{"formula": "α-cristobalite SiO2(101) slab bearing 4.9 single silanols (≡Si-OH) per square nanometer of surface", "case": "band of the antisymmetric Si-O stretch of O bonded to two Si (one mode per cell) at the reacting site before the step O-SiMe3* + AlMe2(OiPr) → O-AlMe(OiPr)* + SiMe4 (earlier: SiMe3(NMe2) binds at O-H and loses NMe2 as HNMe2), lateral cell size 1.6 nm²", "xc": "r2SCAN+rVV10", "remark": "not checked against measurements", "infrared intensity (per cell, field normal to the surface) [km/mol]": 340}